At the DFT (PBEsol) level, the (001) surface of La2PdAs (Cmcm) (4.4 Å film) shows a surface energy of 1.08 J/m2.
According to optB88-vdW, the (100) LaPdSb2 surface (#129) (6.7 Å film) (remark: doubtful: it includes the strain energy of another functional's geometry) has a surface energy of 0.94 J/m2.
According to DFT (PBEsol), the (11-20) SrAlSiH surface (#156) (8.4 Å film) has a surface energy of 1.04 J/m2.
According to SevenNet-0 (machine-learned potential), the (010) In2AlNP2 surface (#44) (9.8 Å film) has a surface energy of 0.57 J/m2.